{"compound": "SNAS (Sr3Al3NbSi2O14)", "system": "temperature: 300, mass of: Sr, mass: 40.1", "method": "Boltzmann equation in the hybrid HSE06, with Sr's mass set to 40.1", "mean lattice thermal conductivity at 300 K by the Boltzmann equation in HSE06, with one element's mass changed [W/(m K)]": 2.83, "lattice thermal conductivity in its best direction at 300 K by the Boltzmann equation in HSE06, with one element's mass changed [W/(m K)]": 3.47, "lattice thermal conductivity in its worst direction at 300 K by the Boltzmann equation in HSE06, with one element's mass changed [W/(m K)]": 2.51, "ratio of the best direction's lattice thermal conductivity to the worst's at 300 K by the Boltzmann equation in HSE06, with one element's mass changed": 1.39, "mean lattice thermal conductivity with one isotope of each element at 300 K by the Boltzmann equation in HSE06, with one element's mass changed [W/(m K)]": 2.85, "mean width of the phonons, as a share of their frequency, at 300 K by the Boltzmann equation in HSE06, with one element's mass changed [%]": 2.11}
{"compound": "AgHg2GaTe4", "space_group": "I-42m", "system": "temperature: 300, mass of: Hg, mass: 107.9", "method": "Boltzmann equation in the hybrid HSE06, with Hg's mass set to 107.9", "mean lattice thermal conductivity at 300 K by the Boltzmann equation in HSE06, with one element's mass changed [W/(m K)]": 1.45, "lattice thermal conductivity in its best direction at 300 K by the Boltzmann equation in HSE06, with one element's mass changed [W/(m K)]": 1.49, "lattice thermal conductivity in its worst direction at 300 K by the Boltzmann equation in HSE06, with one element's mass changed [W/(m K)]": 1.38, "ratio of the best direction's lattice thermal conductivity to the worst's at 300 K by the Boltzmann equation in HSE06, with one element's mass changed": 1.08, "mean lattice thermal conductivity with one isotope of each element at 300 K by the Boltzmann equation in HSE06, with one element's mass changed [W/(m K)]": 1.46, "mean width of the phonons, as a share of their frequency, at 300 K by the Boltzmann equation in HSE06, with one element's mass changed [%]": 4.70}